DFT results

Q: What does ωB97M-V without VV10//ωB97X-D3(BJ) give for gaseous SiH(NH2)2 (name: diamidohydridosilicon)?
A: The dipole moment is 1.08 D.

Task: estimate the r2SCAN+rVV10 result for a vacuum-separated Hf$_{0.5}$Zr$_{0.5}$O$_{2}$ (111) slab containing 5 cation layers and constructed from the monoclinic structure (space group P21/c) (Hf and Zr in alternate planes, with 4 × (O added as a peroxide) on each face per 49 Å² cell) (remark: not checked against measurements).
Answer: surface stress along the cell's 7.29 Å edge (positive if tensile) 0.60 N/m, surface stress perpendicular to the cell's 7.29 Å edge (positive if tensile) -0.34 N/m and magnitude of the shear surface stress along the cell's 7.29 Å edge 1.56 N/m

Task: estimate the HSE06 result for an O₂Si≡Si• centre near the SiO$_{2}$/Si(001) interface, model 2 (0.9 Å into the amorphous SiO2 from interface 1, total charge +1, reaction: Si-H + H on an anion → bare Si + H2) (remark: one path at one site in one model; the bonds that change differ from those named; this method missed its lab check).
Answer: energy of the transition state relative to the neutral dangling bond alone, H2 in the gas and a hole at the valence edge of Si -0.21 eV

Q: What does r2SCAN + T-matrix and Boltzmann transport give for As$_{\mathrm{Zr}}$ in monoclinic ZrO$_{2}$ (charge -1, no free-carrier scattering, 1e20 defects/cm³, averaged over directions) (remark: this method missed its lab check on dopants that give free carriers; the defect's scattering is probably a little low; the host's anharmonic force constants fit less well than usual)?
A: The lattice thermal conductivity at 300 K (with only the defect's force-constant change) is 9.63 W/(m K).

Q: What does r2SCAN-D4/SMD//B3LYP-D4 give for the aqueous cleavage of the Si-O bond of Si(OSiH3)(OH)2-OSiH3 (a cluster model of SiO2) by H2SO4 (3 further explicit waters, etchant at 1 mol/L, its parts already together, an alternative to the lowest path found, associative path) (remark: this method missed its lab check)?
A: The Gibbs energy barrier at 25 °C (largest rise from the reactants or any minimum reached first) is 82.4 kJ/mol.

Task: estimate the r2SCAN+rVV10 result for the band of the Si-P stretch of PH2 bonded to Si (mixed with the motion of the slab's own bonds; one mode per cell) at the reacting site after the step PH3(g) → PH2* + H* (at the two atoms of one dimer (bare Si and bare Ge)) on clean Si(001)-2×1 (2.4 nm² cell) (remark: the product may have lower forms).
Answer: mean length of the stretching bonds 2.267 Å, Cartesian force constant between the bond's two atoms (along the bond) 9.4 eV/Å² and share of the named motion in the band 72 %

Task: estimate the ωB97M-V//ωB97X-D3(BJ) result for the gas-phase dissociative electron attachment e⁻ + AsH2(NHMe) → AsH2⁻ + NHMe (remark: not checked against measurements).
Answer: thermochemical threshold energy at 0 K 1.30 eV

Q: What does LAK give for orthorhombic Li$_{7}$Sn$_{2}$ intermetallic (Cmmm) (r2SCAN structure, axes c < a < b)?
A: The mean Fermi velocity is 6.30 ×10⁵ m/s.

Q: What does RPBE//r2SCAN+rVV10 give for the etch step (*O)SiF3 + ClF3(g) → *OClF2 + SiF4(g) (ClF3 breaking the last Si-O back bond; once the site has reacted with 1 HF) on amorphous SiO2 with 4.1 F per nm² (at the Si that starts bonded to F at 1.56, F at 1.57, F at 1.57 and O at 1.61 Å, whose 1.61 Å bond breaks, 1.45 nm² cell) (remark: r2SCAN+rVV10 missed its lab check on barriers; a lower path may exist; one patch of a glass that a learned potential made; one site of one small amorphous model; other bonds change too; the surface is metastable, as it has a lower form)?
A: The reverse barrier (from the adsorbed products) is 0.88 eV.

Task: estimate the HISS result for H_i in low-density a-InGaZnO$_{4}$ (ρ = 5.53 g/cm³) (168-atom sample no. 4) (remark: a learned potential made the glass; the activation energy is too high, to judge by measurements; corrected for the glass's own relaxation).
Answer: long-range migration barrier from the deepest site (charge +1) 1.39 eV

Q: What does scalar-relativistic PBE0 give for an isolated K⁰–Bi⁰ atom pair (lowest electronic state found, relative to the separate atoms) (remark: not checked against measurements; lacks spin-orbit coupling, which matters here)?
A: The interaction energy (1.1 Å apart) is 136.2 eV, the interaction energy (1.2 Å apart) is 94.01 eV, the interaction energy (1.3 Å apart) is 65.18 eV, the interaction energy (1.4 Å apart) is 45.27 eV, the interaction energy (1.5 Å apart) is 31.49 eV and the interaction energy (1.6 Å apart) is 21.96 eV.

Q: What does HSE06 on r2SCAN geometries give for a Zn atom (bonded to 4 O; 2.23 Å from the defect) at interstitial H (charge -1; as a hydroxyl; nearest metals Zn at 2.2 Å, Ga at 2.5 Å, Ga at 2.7 Å, In at 2.8 Å and Ga at 3.0 Å) in amorphous In-Ga-Zn oxide (In:Ga:Zn = 1:3:2) (remark: such values missed their lab check; a learned potential made the glass; it may ionize in a larger cell; metals trap two of the electrons, and in HSE06 such forms are almost never as stable as charge +1; includes a lasting rearrangement of the glass)?
A: The quadrupole coupling C_Q of ⁶⁷Zn is 28.9 MHz.